{"formula": "trigonal Al2NP", "sg": "P3m1, no. 156", "case": "(11-20) surface, 5.2 Å thick", "xc": "PBEsol", "electron affinity (EA) [eV]": 4.00}
{"formula": "trigonal TiMoS2Te2", "sg": "P3m1, no. 156", "case": "Sc_Ti defect, on 1 of 4 sublattice sites", "xc": "rev-vdW-DF2", "energy of substitution [eV]": -0.48}